Formula & Space group & Theory & Remark & Result \\
\hline
magnesium indium aluminum telluride (MgInAlTe$_4$) & I$\bar{4}$, No. 82 & PET-OMat-S (machine-learned potential) & - & Voigt–Reuss–Hill shear modulus 13.29 GPa; E$_{VRH}$ 33.34 GPa; single-crystal elastic constant C11 33.07 GPa; single-crystal elastic constant C12 17.02 GPa; single-crystal elastic constant C13 17.13 GPa; single-crystal elastic constant C33 34.80 GPa \\
TiWN & P31m & MACE-MPA-0 (machine-learned potential) & - & Voigt–Reuss–Hill shear modulus 87.59 GPa; E$_{VRH}$ 231.9 GPa; single-crystal elastic constant C11 342.3 GPa; single-crystal elastic constant C12 173.7 GPa; single-crystal elastic constant C13 147.4 GPa; single-crystal elastic constant C33 352.8 GPa \\
c-titanium(IV) sulfide & - & r²SCAN & - & Voigt–Reuss–Hill shear modulus 34.25 GPa; E$_{VRH}$ 84.88 GPa; single-crystal elastic constant C11 87.17 GPa; single-crystal elastic constant C12 37.74 GPa; single-crystal elastic constant C44 42.62 GPa; ν (Hill average) 0.239 \\
radium palladium chloride (RaPdCl$_6$) & R$\bar{3}$m, No. 166 & PET-MAD-S 1.6 (machine-learned potential) & - & Voigt–Reuss–Hill shear modulus 9.91 GPa; E$_{VRH}$ 25.91 GPa; single-crystal elastic constant C11 25.60 GPa; single-crystal elastic constant C12 13.87 GPa; single-crystal elastic constant C13 18.97 GPa; single-crystal elastic constant C33 69.35 GPa \\
sodium yttrium silver iodide (Na$_2$YAgI$_6$) & R3, No. 146 & r²SCAN & - & Voigt–Reuss–Hill shear modulus 5.06 GPa; E$_{VRH}$ 13.36 GPa; single-crystal elastic constant C11 23.66 GPa; single-crystal elastic constant C12 11.76 GPa; single-crystal elastic constant C13 8.17 GPa; single-crystal elastic constant C33 14.16 GPa \\
AgHg$_2$InSe$_2$S$_2$ & Fmm2, No. 42 & PBEsol & - & Voigt–Reuss–Hill shear modulus 14.88 GPa; E$_{VRH}$ 41.04 GPa; frequency of the highest optical mode at Γ in the computed cell 286.0 cm-1; enthalpy of mixing ΔH$_{mix}$ from the I$\bar{4}$2m end members AgHg$_2$InS$_4$ and AgHg$_2$InSe$_4$ 4.008 meV/atom; ν (Hill average) 0.379; longitudinal wave velocity of the polycrystalline aggregate 3.379 km s⁻¹ \\
barium tantalum oxide (Ba$_3$Ta$_2$O$_8$) & R$\bar{3}$m, No. 166 & PBEsol & - & Voigt–Reuss–Hill shear modulus 25.50 GPa; E$_{VRH}$ 68.73 GPa; single-crystal elastic constant C11 96.54 GPa; single-crystal elastic constant C12 43.59 GPa; single-crystal elastic constant C13 64.29 GPa \\
ScHfCo4 & F-43m & PET-OMat-S (machine-learned potential) & - & Voigt–Reuss–Hill shear modulus 65.46 GPa; E$_{VRH}$ 171.4 GPa; single-crystal elastic constant C11 220.1 GPa; single-crystal elastic constant C12 114.0 GPa; single-crystal elastic constant C44 75.37 GPa; ν (Hill average) 0.309 \\
ordered Mg$_2$Ge$_{0.5}$Si$_{0.5}$O$_4$ & P3m1, No. 156 & PET-OMAD-S+D3(BJ) (machine-learned potential) & - & Voigt–Reuss–Hill shear modulus 70.28 GPa; E$_{VRH}$ 177.5 GPa; single-crystal elastic constant C11 186.1 GPa; single-crystal elastic constant C12 82.13 GPa; single-crystal elastic constant C13 67.49 GPa; single-crystal elastic constant C33 345.2 GPa \\
Ga$_3$NPAs & Imm2, No. 44 & PET-OMAD-S (machine-learned potential) & - & Voigt–Reuss–Hill shear modulus 47.86 GPa; E$_{VRH}$ 122.8 GPa; ν (Hill average) 0.283; Vickers hardness predicted by an empirical model 7.227 GPa; longitudinal wave velocity of the polycrystalline aggregate 5.521 km s⁻¹; S-wave velocity of the polycrystalline material 3.037 km s⁻¹ \\
intermetallic Ti$_2$FeSn$_3$ & Cmmm, No. 65 & SevenNet-0 (machine-learned potential) & not the ground state & Voigt–Reuss–Hill shear modulus 27.71 GPa; E$_{VRH}$ 75.43 GPa; ν (Hill average) 0.361; longitudinal wave velocity of the polycrystalline aggregate 4.358 km s⁻¹; S-wave velocity of the polycrystalline material 2.031 km s⁻¹; elastic Debye temperature θ$_D$ 247.1 K \\
ordered In$_{0.8}$Ga$_{0.2}$As$_{0.2}$Sb$_{0.8}$ & Imm2, No. 44 & PET-OMat-S (machine-learned potential) & - & Voigt–Reuss–Hill shear modulus 20.29 GPa; E$_{VRH}$ 51.96 GPa; ν (Hill average) 0.280; Vickers hardness predicted by an empirical model 3.064 GPa; longitudinal wave velocity of the polycrystalline aggregate 3.521 km s⁻¹; S-wave velocity of the polycrystalline material 1.945 km s⁻¹ \\
strontium gallium phosphide (SrGa$_2$P$_2$) & P6$_3$/mmc, No. 194 & PET-OMAD-S (machine-learned potential) & - & Voigt–Reuss–Hill shear modulus 45.10 GPa; E$_{VRH}$ 108.0 GPa; single-crystal elastic constant C11 120.3 GPa; single-crystal elastic constant C12 32.49 GPa; single-crystal elastic constant C13 26.66 GPa; single-crystal elastic constant C33 121.8 GPa \\
Ir2Zn3 & P-3m1 & HSE06 & - & Voigt–Reuss–Hill shear modulus 58.24 GPa; E$_{VRH}$ 154.9 GPa; single-crystal elastic constant C11 235.7 GPa; single-crystal elastic constant C12 116.8 GPa; single-crystal elastic constant C13 81.21 GPa; single-crystal elastic constant C33 344.2 GPa \\
SrCaMgBiSb & Cmc2$_1$, No. 36 & PET-OMAD-S (machine-learned potential) & - & Voigt–Reuss–Hill shear modulus 23.33 GPa; E$_{VRH}$ 56.83 GPa; ν (Hill average) 0.218; longitudinal wave velocity of the polycrystalline aggregate 3.544 km s⁻¹; S-wave velocity of the polycrystalline material 2.129 km s⁻¹; elastic Debye temperature θ$_D$ 222.8 K \\
CaTlO$_6$Cl & P312, No. 149 & LDA & - & Voigt–Reuss–Hill shear modulus 37.60 GPa; E$_{VRH}$ 100.4 GPa; single-crystal elastic constant C11 209.0 GPa; single-crystal elastic constant C12 139.7 GPa; single-crystal elastic constant C13 46.37 GPa \\